clean GaAs(001)-c(4×4)β, reaction Bi(CH3)3(g) → Bi(CH3)2* + CH3* (dissociative adsorption) at the two atoms of one dimer (bare As and bare As), the dimer is the middle one of its block, 1.28 nm² cell by rev-vdW-DF2//r2SCAN+rVV10 (remark: not checked against measurements) -> adsorption energy of the reactant before it reacts (negative values mean binding) -0.37 eV, energy change on going from the separated reactants to the product -0.69 eV
wurtzite aluminum nitride, (Sc_Al + N_i) complex, charge +2, spin 1/2, about Cs symmetry, nucleus: Sc with 6 N at 2.00 to 2.34 Å, part of the defect, 2.33 Å from the atom with the most spin by HSE06 (remark: transition-metal guests' couplings missed their lab check) -> smallest-magnitude principal value of the ⁴⁵Sc hyperfine tensor -11.9 MHz, ⁴⁵Sc A-tensor principal component of intermediate magnitude -14.8 MHz, ⁴⁵Sc A-tensor principal component of largest magnitude -16.6 MHz, core-polarisation contribution to A_iso(⁴⁵Sc) -1.64 MHz
one Pb atom on a free-standing octahedral (1T) HfSe2 monolayer missing one Se atom from its upper face by r2SCAN+rVV10 (remark: this method missed its lab check; may not be converged) -> ETS (through-sheet penetration, free atom = 0) 1.08 eV, energy of the penetration transition state referenced to bulk Pb 4.18 eV, ETS for penetration vs. adatom on the pristine sheet 2.93 eV
tungsten (W) (Im-3m, No. 229), (734) facet, off-cut from (211), not reconstructed by r2SCAN+rVV10 on rescaled PBEsol geometries (remark: not checked against measurements) -> surface energy γ 4.16 J/m^2; vs experiment: W (Im-3m): mean surface energy 2.9 J/m²
a Si vacancy near the interface of Al2O3 on 4H-SiC(0001), 5.9 Å into the 4H-SiC from interface 1, the Si face, (0001), of 4H-SiC against Al2O3, at a site bonded to 4 C by r2SCAN (remark: one site in one model; the defect moves or rebonds away from this site; the same calculation in HSE06 missed its lab check) -> +2/+1 trap level above the valence band edge of 4H-SiC 0.97 eV, +1/0 trap level above the valence band edge of 4H-SiC 1.63 eV, 0/-1 trap level above the valence band edge of 4H-SiC 1.22 eV
Al-P bond breaking by HBr(aq) in AlP modeled as an Al(OH)2(H2O)-PH2 cluster, 3 additional explicit water molecules, 1 M preassociated etchant, incoming ligand binds to the metal first by LC-ωPBE-D3(BJ)/SMD//B3LYP-D4 (remark: this method missed its lab check; the change with temperature is unreliable; the metal has fewer neighbors than in many solids, so may react far more easily than its film; the metal may hold too few waters; ωB97M-V's barriers on metals are below measured ones) -> log10(k_Eyring/s⁻¹) per bond at 80 °C with 1 mol/L pre-associated etchant 7.1
bixbyite indium oxide (Ia-3, No. 206), (Mo_In + N_O) complex, charge +2, on the In site with 6 O at 2.13 to 2.23 Å, atom: O with 1 Mo at 1.90 Å and 3 In at 2.30 to 2.42 Å, 1.9 Å from the defect by r2SCAN ΔSCF (remark: such values missed their lab check) -> O 1s core-level binding energy shift from the defect-free crystal 1.31 eV, initial-state contribution to the O 1s core-level shift relative to the perfect crystal 1.58 eV, final-state contribution to the O 1s core-level shift relative to the perfect crystal -0.27 eV
bcc Mo Σ19 (116)[1-10] symmetric tilt grain boundary containing Bi, Mo substitutional site, 2.6 Å off the boundary plane, 1 solute/0.61 nm² by r2SCAN (remark: this method missed its lab check) -> E_seg vs. substitutional solute in bulk Mo (E_seg < 0: segregation favored) -1.89 eV
wurtzite cadmium selenide (P63mc, No. 186), Pt_Cd by r2SCAN+rVV10 -> nearest-neighbor Pt-Se distance (charge state 0) 2.49 Å, magnitude of the Pt displacement from its lattice site for defect charge 0 0.23 Å, nearest-neighbor Pt-Se distance (charge state -1) 2.44 Å, magnitude of the Pt displacement from its lattice site for defect charge -1 0.43 Å
the aqueous half-reaction [Cu(C4H4O4)(H2O)5] + e⁻ ⇌ [Cu(C4H4O4)(H2O)]⁻ + 4 H2O, ligand, in any protonation state: succinate by LC-ωPBE-D3(BJ)/SMD//B3LYP-D4 with no outer waters and a literature proton hydration energy (remark: the same calculation in ωB97M-V/SMD missed its lab check; the method's mean absolute error on like measurements is 0.44 V) -> standard reduction potential vs. SHE 0.54 V
layered hexagonal phase of Al0.67Sc0.33N containing magnesium at 4.17% and titanium at 4.17% of the cation sites, constrained to stay flat, stress-free, Al28Sc16Ti2Mg2N48 SQS supercell, one configuration by LDA (remark: not checked against measurements) -> energy relative to the wurtzite phase 0.0 meV per formula unit
MoI adsorbed on Si-terminated Mo3Si(110) precovered with 11.8 Si per nm², 1.35 nm² cell by rev-vdW-DF2 (remark: this method missed its lab check on clean surfaces; the surface itself rearranges) -> formation energy, ΔE_form, using solid Mo, HI gas and H2 gas as references -1.48 eV, adsorption energy penalty vs. the clean surface (positive = weaker binding) -0.51 eV
dissociation of adsorbed Si3H8 into adsorbed SiH3SiH2SiH2 and H on PF3-precovered Ni/Si-terminated NiSi(111) (2.6 PF3/nm²), lateral cell area: 1.16 nm² by harmonic transition-state theory on optB88-vdW//rev-vdW-DF2 (remark: the same calculation in rev-vdW-DF2 missed its lab check on clean surfaces' barriers; any barrier to entering the layer is left out) -> log10 of the reactive uptake coefficient at 300 °C, excluding site blocking by the layer -2.2
(CH3)3CNH2 adsorbed on Ir(111) precovered with 2.9 CH2CHCH2 per nm², 1.03 nm² cell by rev-vdW-DF2 (remark: this method missed its lab check on clean surfaces) -> E_ads (negative if bound) -1.14 eV, adsorption energy penalty vs. the clean surface (positive = weaker binding) 0.43 eV
a shorted capacitor of polar (Pca21) HfO2 (001) between W(110) electrodes, 8 cation planes thick, bcc W strained to fit the film, abrupt single-domain model, polarization counted from cubic fluorite, with 1/2 O removed for each outermost cation at its top interface by r2SCAN+rVV10 (remark: not checked against measurements; such voltages were far off in lab checks, mostly with the wrong sign) -> built-in voltage Vbi (top minus bottom electron barrier, D = 0) -0.39 V
Mg at the Σ9 symmetric tilt grain boundary with [1-10] tilt axis and (114) habit plane in fcc Cu, areal solute density 1/1.08 nm⁻² by r2SCAN (remark: not checked against measurements) -> FS segregation energy with the solute staying at the site exposed by cleavage, substitutional site in bulk Cu as zero (negative = bound) -0.63 eV